Simulation summary

[HSE] O_C defect near the polar-face SiO2/4H-SiC interface, 3.6 Å into the 4H-SiC from interface 2, the C face, (000-1), of 4H-SiC against SiO2, at a site bonded to 4 Si (remark: one site in one model; this method missed its lab check): E(+2/0) − EV in terms of the 4H-SiC valence band edge = 1.47 eV, ε(+2/0) relative to the conduction band minimum of 4H-SiC, measured downward = 1.66 eV, Et − Ev (+2/0), a-SiO2 = 3.88 eV, depth of the (+2/0) defect level below the conduction band edge of amorphous SiO2 = 3.59 eV